First-principles data

Crystal & Space group & System & Method & Remark & m_e* [m_e] & experiment \\
\hline
tetragonal TaNb2VO10 & No. 81 & biaxial ε_∥ = -3.6%, (001) plane & PBE & doubtful & 1.26 & - \\
monoclinic ScGaAl2N4 & No. 8 & - & r²SCAN+rVV10 & - & 0.30 & - \\
monoclinic Pb2O3 (dilead trioxide) & No. 14 & - & PBEsol & doubtful & 1.74 & - \\
trigonal Pb2SSe & No. 156 & - & PBE & - & 0.30 & - \\
LaScS3 & Pnma & - & PBEsol & - & 0.85 & - \\
trigonal La2YLuO6 & No. 156 & - & PBE & - & 1.09 & - \\
orthorhombic K4NaAgCl6 & No. 65 & [010]–[001] shear strain: +3.38% & revPBE+D3(BJ) & - & 0.54 & - \\
orthorhombic SiO2 (silicon dioxide) & No. 63 & under biaxial strain of +1% in the (100) plane, other dimensions fixed & PBEsol & - & 0.61 & SiO2 (amorphous): electron mass 0.5 m_e (film, tunnelling effective mass, thermally grown thin oxide, Fowler-Nordheim tunnelling) \\
tetragonal LaBiAl2O6 & No. 123 & - & PBE & - & 0.42 & - \\
LuAlO3 & R32 & - & r2SCAN & - & 0.44 & - \\
CaB2SnO6 & R-3 & -1.5% biaxial strain in the (10-10) plane & PBE & - & 0.72 & - \\
Li7VAs4 & C2/c & +2.4% shear strain between [100] and [010] & PBEsol & - & 1.58 & - \\
hexagonal AlBN2 & No. 187 & under an applied pressure of 0.5 GPa & PBE+D3 & - & 0.76 & - \\
monoclinic Y2HfSiO7 & No. 8 & uniaxial [001] strain of +0.5% & PBE & - & 0.49 & - \\
trigonal Sr2CaO3 & No. 164 & - & PBE & - & 0.54 & - \\
trigonal Mg2ZnO3 & No. 164 & - & LDA & - & 0.30 & - \\